First-principles data

## amorphous ternary oxide containing indium and zinc in a mole ratio of 1 to 3, Zn atom (with a share of the trapped electrons; neighbours O at 1.95, 2.02 and 2.12 Å; nearest metal Zn at 2.48 Å; 1.62 Å from the defect) at an O vacancy (charge 0; the missing O was bonded to 4 Zn; nearest metals Zn at 1.6 Å, Zn at 1.8 Å, Zn at 1.9 Å, Zn at 2.1 Å and Zn at 3.5 Å)
HSE06 on r2SCAN geometries results
remark: such values missed their lab check; a learned potential made the glass
quadrupole coupling C_Q of ⁶⁷Zn: 22.0 MHz
field-gradient asymmetry η: 0.56

## amorphous ternary oxide containing indium and zinc in a mole ratio of 1 to 5, Zn atom (bonded to 4 O at 1.89 to 2.24 Å), defect-free, melt-quenched sample 4
r2SCAN meta-GGA results
remark: such values missed their lab check; a learned potential made the glass
quadrupole coupling C_Q of ⁶⁷Zn: 31.7 MHz
field-gradient asymmetry η: 0.51

## amorphous ternary oxide containing gallium and zinc in a mole ratio of 1 to 5, Zn atom (bonded to 4 O at 1.90 to 2.03 Å) (the lower in coupling of 2 such), defect-free, melt-quenched sample 4
r2SCAN meta-GGA results
remark: such values missed their lab check; a learned potential made the glass; the sign means little, as η is near 1
quadrupole coupling C_Q of ⁶⁷Zn: -21.9 MHz
field-gradient asymmetry η: 0.91

## amorphous phase of In-Ga-Zn-O with 1:1:4 cation stoichiometry, Zn atom (bonded to 4 O; 2.86 Å from the defect) at interstitial H (charge +1; as a hydroxyl; nearest metals Zn at 2.3 Å, Ga at 2.6 Å, Ga at 2.7 Å, In at 2.9 Å and Zn at 2.9 Å)
HSE06 on r2SCAN geometries results
remark: such values missed their lab check; a learned potential made the glass
quadrupole coupling C_Q of ⁶⁷Zn: -17.1 MHz

## amorphous phase of In-Ga-Zn-O with 1:3:6 cation stoichiometry, Zn atom (bonded to 4 O at 1.93 to 2.02 Å) (the higher in coupling of 2 such), defect-free, melt-quenched sample 7
HSE06 on r2SCAN geometries results
remark: such values missed their lab check; a learned potential made the glass
quadrupole coupling C_Q of ⁶⁷Zn: 16.8 MHz

## amorphous ternary oxide containing indium and zinc in a mole ratio of 1 to 2, Zn atom (bonded to 4 O; 2.50 Å from the defect) at interstitial H (charge -1; as a hydroxyl; nearest metals Zn at 2.5 Å, Zn at 2.5 Å, In at 2.7 Å, In at 2.9 Å and Zn at 3.0 Å)
r2SCAN meta-GGA results
remark: such values missed their lab check; a learned potential made the glass; it may ionize in a larger cell; metals trap two of the electrons, and in HSE06 such forms are almost never as stable as charge +1; includes a lasting rearrangement of the glass
quadrupole coupling C_Q of ⁶⁷Zn: 18.0 MHz
field-gradient asymmetry η: 0.38

## amorphous phase of In-Ga-Zn-O with 2:1:3 cation stoichiometry, Zn atom (bonded to 4 O; 3.26 Å from the defect) at an O vacancy holding one H (charge -1; as H on metal; the missing O was bonded to 1 In and 2 Zn; nearest metals Zn at 1.2 Å, In at 1.8 Å, Zn at 2.0 Å, Zn at 3.2 Å and Zn at 3.3 Å)
LAK on r2SCAN geometries results
remark: such values missed their lab check; a learned potential made the glass; it may ionize in a larger cell; metals trap two of the electrons, and in HSE06 such forms are almost never as stable as charge +1
quadrupole coupling C_Q of ⁶⁷Zn: -29.5 MHz

## amorphous phase of In-Ga-Zn-O with 3:2:1 cation stoichiometry, Zn atom (bonded to 4 O; 3.69 Å from the defect) at interstitial H (charge -1; as a hydroxyl; nearest metals Ga at 2.3 Å, In at 2.5 Å, Ga at 2.5 Å, In at 2.6 Å and In at 2.9 Å)
r2SCAN meta-GGA results
remark: such values missed their lab check; a learned potential made the glass; metals trap two of the electrons, and in HSE06 such forms are almost never as stable as charge +1; includes a lasting rearrangement of the glass
quadrupole coupling C_Q of ⁶⁷Zn: -8.5 MHz
field-gradient asymmetry η: 0.59

## amorphous ternary oxide containing indium and zinc in a mole ratio of 2 to 1, Zn atom (bonded to 5 O at 2.02 to 2.12 Å), defect-free, melt-quenched sample 7
r2SCAN meta-GGA results
remark: such values missed their lab check; a learned potential made the glass
quadrupole coupling C_Q of ⁶⁷Zn: 18.4 MHz
field-gradient asymmetry η: 0.39

## amorphous ternary oxide containing gallium and zinc in a mole ratio of 1 to 1, Zn atom (bonded to 4 O; 3.44 Å from the defect) (the higher in coupling of 2 such) at an O vacancy holding two H (charge +2; as one H on metal and a hydroxyl; the missing O was bonded to 2 Ga and 1 Zn; nearest metals Zn at 1.7 Å, Ga at 1.8 Å, Ga at 3.0 Å, Ga at 3.1 Å and Ga at 3.6 Å)
HSE06 on r2SCAN geometries results
remark: such values missed their lab check; a learned potential made the glass; includes a lasting rearrangement of the glass
quadrupole coupling C_Q of ⁶⁷Zn: 23.1 MHz

## amorphous ternary oxide containing gallium and zinc in a mole ratio of 1 to 2, Zn atom (bonded to 4 O at 1.92 to 2.09 Å), defect-free, melt-quenched sample 5
HSE06 on r2SCAN geometries results
remark: such values missed their lab check; a learned potential made the glass
quadrupole coupling C_Q of ⁶⁷Zn: 17.4 MHz

## amorphous Ga-Zn oxide (Ga:Zn = 2:1), Zn atom (bonded to 4 O; 2.59 Å from the defect) at an O vacancy holding one H (charge +1; as H on metal; the missing O was bonded to 2 Ga and 2 Zn; nearest metals Ga at 1.7 Å, Ga at 2.2 Å, Zn at 2.5 Å, Zn at 2.5 Å and Zn at 2.9 Å)
HSE06 on r2SCAN geometries results
remark: such values missed their lab check; a learned potential made the glass
quadrupole coupling C_Q of ⁶⁷Zn: 25.5 MHz

## amorphous phase of In-Ga-Zn-O with 5:1:6 cation stoichiometry, Zn atom (bonded to 3 O; to 4 O without the defect; 2.08 Å from the defect) at an O vacancy (charge 0; the missing O was bonded to 1 In and 3 Zn; nearest metals In at 1.8 Å, Zn at 1.9 Å, Zn at 2.1 Å, Zn at 2.7 Å and Zn at 3.7 Å)
r2SCAN meta-GGA results
remark: such values missed their lab check; a learned potential made the glass
quadrupole coupling C_Q of ⁶⁷Zn: 27.7 MHz
field-gradient asymmetry η: 0.44